[r2SCAN+rVV10] calcium manganese telluride CaMn3Te4 (Fdd2, No. 43): crystal density = 5.65 g/cm³, energy relative to the most stable decomposition products = 64 meV/atom, atomisation energy per atom = 3.66 eV atom⁻¹
[r²SCAN] lithium vanadium oxide Li4V2O7 (C2/m, No. 12): formation energy from the elements = -2.5 eV atom⁻¹
[G0W0 from r2SCAN] silver rhenium oxide AgReO4 (I4_1/a, No. 88), start: r²SCAN: minimum direct G0W0 band gap (r2SCAN starting point) = 4.24 eV, difference between the direct and fundamental band gaps (G0W0 from r2SCAN) = 0.14 eV
[r²SCAN] lithium chromium manganese phosphide Li4CrMn2P3 (Cmme, No. 67): atomic volume = 15 Å³/atom
[r2SCAN+rVV10] intermetallic Ca2Pb (Pnma, No. 62): bulk modulus = 31 GPa
[PBE] barium iodide BaI8 (P2/m, No. 10): atomic volume = 191 Å³/atom
[r2SCAN+rVV10] magnesium tin fluoride MgSn2F6 (C2, No. 5): calculated band-gap energy = 4.0 eV
[r²SCAN] scandium iron aluminum germanide Sc3Fe4AlGe (I2_12_12_1, No. 24): energy relative to the most stable decomposition products = 92 meV/atom, atomisation energy per atom = 4.58 eV atom⁻¹, total density of states (TDOS) at EF = 0.52 per eV per atom